Computed values

Crystal, Symmetry, Case, Functional, Remark, Defect formation energy [eV]
velikite (Cu2HgSnS4), -, "neutral sulfur on the tin site, 32-atom cell, from the pure elements", PBEsol, doubtful: it includes the strain energy of another functional's geometry, 2.94
1T-nickel ditelluride, "P-3m1, No. 164", "neutral nickel on the tellurium site, 27-atom cell, Ni-rich", rev-vdW-DF2, -, 1.28
ordered In0.5Ga0.5S, "R3m, No. 160", "neutral oxygen interstitial defect, 28-atom cell, from the pure elements", PBEsol+D3(BJ), doubtful: it includes the strain energy of another functional's geometry, -0.86
SnGeSb4Te8, P-1, "neutral Sb-on-Te antisite (site 1 of 4), 28-atom cell, from the pure elements", MACE-MPA-0 (machine-learned potential), -, -0.09
Cu2CdTiS4, I-42m, "neutral Ti interstitial, 32-atom cell, from the pure elements", PBEsol, -, 0.22
ordered In0.75Ga0.25P, "Amm2, No. 38", "neutral phosphorus on the gallium site, 32-atom cell, from the pure elements", r²SCAN, -, 2.81
GaAl2N3, P3m1, "neutral N vacancy (next to 1 Al and 3 Ga), 24-atom cell, from the pure elements", revPBE, doubtful: it includes the strain energy of another functional's geometry, 3.45
ordered Sn0.2Si0.8C, "I-4, No. 82", "neutral carbon on the silicon site, 40-atom cell, from the pure elements", r²SCAN, -, 4.14
LuScSi2O7, C2, "neutral O vacancy (site 2 of 4), 33-atom cell, from the pure elements", MACE-MPA-0 (machine-learned potential), -, 6.40
eta2-AlCu, -, "neutral missing aluminum atom (next to 6 Al and 6 Cu), 30-atom cell, Cu-rich", r²SCAN, -, 0.74
Ba3N, "P-31m, No. 162", "neutral boron interstitial defect, 24-atom cell, Ba-rich", MACE-MPA-0 (machine-learned potential), -, 0.10
cubic Laves phase ScNi2, -, "neutral missing nickel atom, 24-atom cell, Ni-rich", PET-OMat-S (machine-learned potential), -, 2.10
In2Ga4P3Sb3, "Pmm2, No. 25", "neutral missing gallium atom (next to 4 P), 24-atom cell, from the pure elements", PBEsol, -, 3.16
ordered Sn0.5Si0.5C, "P3m1, No. 156", "neutral missing silicon atom (site 1 of 3), 36-atom cell, from the pure elements", PBEsol, -, 7.25
orthorhombic perovskite rubidium niobate, -, "neutral missing rubidium atom, 30-atom cell, from the pure elements", PBEsol, doubtful, 4.42
BiSb3S3Te3, "Cm, No. 8", "neutral sulfur self-interstitial, 30-atom cell, from the pure elements", SevenNet-l3i5+D3(BJ) (machine-learned potential), -, 0.55
A15 triniobium germanide, -, "neutral missing niobium atom, 32-atom cell, Ge-rich", MACE-MPA-0 (machine-learned potential), -, 1.69
ordered GaP0.5As0.25Sb0.25, "R3m, No. 160", "neutral missing gallium atom (next to 3 P and 1 Sb), 32-atom cell, from the pure elements", MACE-MPA-0 (machine-learned potential), -, 1.91
Hg2ZnTe3, P1, "neutral Zn vacancy (site 2 of 2), 24-atom cell, from the pure elements", r2SCAN+SOC, doubtful: it includes the strain energy of another functional's geometry, 1.92
zinc-blende cadmium(II) selenide, "F-43m, No. 216", "neutral oxygen interstitial defect, 32-atom cell, Cd-rich", PBE, -, 0.21
rock-salt hafnium(III) nitride, "Fm-3m, No. 225", "neutral missing nitrogen atom, 32-atom cell, Hf-rich", PET-OMat-S (machine-learned potential), -, -0.25
orthorhombic bismuth vanadium tetraoxide, -, "neutral bismuth on the vanadium site, 48-atom cell, from the pure elements", r²SCAN, doubtful: it includes the strain energy of another functional's geometry, 7.15
chalcopyrite-type zinc silicon diphosphide, -, "neutral silicon on the zinc site, 32-atom cell, from the pure elements", BLYP+D3(BJ), doubtful, 2.22
MgBeZn2S4, "R3m, No. 160", "neutral missing magnesium atom, 32-atom cell, from the pure elements", SevenNet-0 (machine-learned potential), -, 4.84
Hf3N4, I-43d, "neutral Cu interstitial, 28-atom cell, N-rich", LDA, doubtful: it includes the strain energy of another functional's geometry, 1.76
ordered Ge0.2Si0.8C, "Cm, No. 8", "neutral germanium on the carbon site (site 5 of 5), 30-atom cell, from the pure elements", r²SCAN, doubtful: it includes the strain energy of another functional's geometry, 3.99
NbWSe3Te, "P3m1, No. 156", "neutral missing selenium atom (site 2 of 3), 24-atom cell, from the pure elements", rVV10, -, 2.36
ordered PdPtGe0.5Si1.5, "Pm, No. 6", "neutral missing palladium atom (next to 2 Ge, 4 Pt and 4 Si), 32-atom cell, from the pure elements", r²SCAN, doubtful: it includes the strain energy of another functional's geometry, 1.65
ordered In0.5Ga0.5S0.5Se0.5, "R3m, No. 160", "neutral missing sulfur atom, 28-atom cell, from the pure elements", LDA, doubtful: it includes the strain energy of another functional's geometry, 3.48
Mo4SeTe7, P3m1, "neutral Te vacancy (site 1 of 7), 36-atom cell, from the pure elements", SevenNet-l3i5 (machine-learned potential), doubtful: it includes the strain energy of another functional's geometry, 1.85
Ga6AlAs7, "Cm, No. 8", "neutral aluminum on the gallium site (site 1 of 6), 42-atom cell, from the pure elements", SevenNet-l3i5+D3(BJ) (machine-learned potential), -, -0.26
Mg2ZnPAs, P3m1, "neutral Zn-on-P antisite, 30-atom cell, from the pure elements", PET-OMat-S+D3(BJ) (machine-learned potential), -, 2.86